DFT results

When barium cobalt oxide (BaCoO$_2$) (P3$_1$21, #152) (gap: HSE06, wavelength: 589, thickness: 500) is calculated with r2SCAN+U with independent particles and HSE06's gap, at long wavelengths, the long-wavelength refractive index (IPA) is 1.97 and the IPA birefringence Δn(0) in the static limit is 0.001.